Simulation summary

Q: What does HSE give for a N vacancy defect in wurtzite GaN (charge 0, spin 1/2, about Cs symmetry, nucleus: Ga with 3 N at 1.95 to 1.96 Å, with the most spin) (remark: the isotropic part lacks core polarization)?
A: The gallium-69 hyperfine parameter along the principal axis of weakest coupling is 732 MHz, the ⁶⁹Ga principal hyperfine coupling constant (second largest in magnitude) is 734 MHz and the ⁶⁹Ga A-tensor eigenvalue of largest magnitude is 831 MHz.